Task: estimate the DFT-r2SCAN result for Zr substituting for Ti in CaTi2O4 (Cmcm) (1 in 12).
Answer: substitution energy 0.0 eV

Q: What does PET-OMat-S (machine-learned potential) give for Ge_Ir in A15 IrV3 (Pm-3n) (1 out of 8)?
A: The substitution energy is 0.8 eV.

Q: What does DFT-PBEsol give for Li_Au in orthorhombic AlAuTa2 (Immm) (1 out of 9)?
A: The substitution energy is 1.8 eV.

Q: What does DFT-PBEsol give for Zr_Hf in orthorhombic Al3Hf2Ti2 (Cmmm) (1 out of 8)?
A: The substitution energy is 0.0 eV.

Q: What does DFT-HSE06 give for W_Mo in CGaMo2 MAX phase (1 out of 16)?
A: The substitution energy is 0.4 eV.

Q: What does r2SCAN+SOC give for Bi_Sb (9-fold site) in monoclinic Pd2Sb (Cc) (1 out of 12) (remark: doubtful: it includes the strain energy of another functional's geometry)?
A: The substitution energy is 0.9 eV.

Task: estimate the SevenNet-0 (machine-learned potential) result for Zr_Nb in orthorhombic B4NbTi2 (Immm) (1 out of 5).
Answer: substitution energy -0.2 eV

Task: estimate the DFT-PBEsol result for As_Nb in wolframite indium orthoniobate (1 out of 4).
Answer: substitution energy 5.5 eV

Q: What does DFT (LDA) give for Li_Ag in trigonal silver fulminate (AgCNO) (R-3) (1 out of 6) (remark: doubtful: it includes the strain energy of another functional's geometry)?
A: The substitution energy is -2.5 eV.

Task: estimate the DFT-r2SCAN result for N_C in orthorhombic CPSc3 (Cmcm) (1 out of 6).
Answer: substitution energy -2.4 eV

Task: estimate the DFT-PBEsol result for Cs_Rb in tetragonal F6MgNaRb2 (I4/mmm) (1 out of 6).
Answer: substitution energy 0.0 eV

Q: What does DFT-HSE06 give for Ge_Si in orthorhombic Ir2Si (Pnma) (1 out of 8)?
A: The substitution energy is 1.2 eV.

Q: What does OFR2 give for Co_Pd (next to 3 Ag, 6 Pd and 5 Sc) in rhombohedral AgPd4Sc3 (R-3m) (1 out of 16) (remark: doubtful: it includes the strain energy of another functional's geometry)?
A: The substitution energy is 1.5 eV.

Q: What does DFT-r2SCAN give for La_Ba in cubic Ba2O6RuSc (Fm-3m) (1 out of 6) (remark: not the ground state; doubtful: it includes the strain energy of another functional's geometry)?
A: The substitution energy is -1.8 eV.

Task: estimate the optB88-vdW result for Pt_Pd in trigonal Al3IrPd2Y3 (P31m) (1 out of 6) (remark: doubtful: it includes the strain energy of another functional's geometry).
Answer: substitution energy -0.9 eV

Q: What does DFT-PBEsol give for O_N (5-fold site) in orthorhombic Ca3MnN3 (Cmcm) (1 out of 12)?
A: The substitution energy is -2.6 eV.

Q: What does rev-vdW-DF2 give for Sb_Ge in pyrochlore lutetium digermanate (1 out of 8) (remark: doubtful: it includes the strain energy of another functional's geometry)?
A: The substitution energy is 3.4 eV.

Task: estimate the r2SCAN+SOC result for Hf substituting for In (10-fold site) in tetragonal InTe (I4/mcm) (1 in 16) (remark: doubtful: the cell's symmetry or starting geometry may have kept it from a lower structure).
Answer: substitution energy 1.5 eV

Task: estimate the DFT-HSE06 result for Rb_Ba in tetragonal BaSSe2 (P-421m) (1 out of 8) (remark: doubtful: it includes the strain energy of another functional's geometry).
Answer: substitution energy 3.4 eV

Task: estimate the r2SCAN+D3(BJ) result for As_S (site 4 of 5) in monoclinic MoS5Te3W3 (Pm) (1 out of 10).
Answer: substitution energy 2.1 eV

Task: estimate the DFT-HSE06 result for F_N (site 2 of 2) in β-NaFeO2-type magnesium silicon nitride (1 out of 16).
Answer: substitution energy 1.1 eV

Task: estimate the SevenNet-0 (machine-learned potential) result for Zr substituting for Ti in Ti2Rh6B (Fm-3m) (1 in 8).
Answer: substitution energy -0.6 eV

Q: What does PET-OMAD-S (machine-learned potential) give for Hf_Zr (4-fold site) in orthorhombic C2GaZr4 (Cmcm) (1 out of 24)?
A: The substitution energy is 0.1 eV.

Q: What does DFT-PBEsol give for Pb_In (next to 2 As and 2 P) in monoclinic As5Ga4In2P (Cm) (1 out of 6)?
A: The substitution energy is 1.3 eV.